DFT results

r2SCAN meta-GGA run on Co diffusion along the coincidence interface of Cu(111) with C-terminated 3C-SiC(-1-1-1), domain-matched at 13:9 surface unit cells, 13.9° twist, SiC carrying strains of -1.4% and -1.4% (remark: this method missed its lab check; an idealized interface) finished: energy of substitutional Co relative to the lowest-energy Co configuration there = 0.00 eV, ΔE(Co_Cu–V_Cu) vs. the lowest-energy Co configuration there = 0.58 eV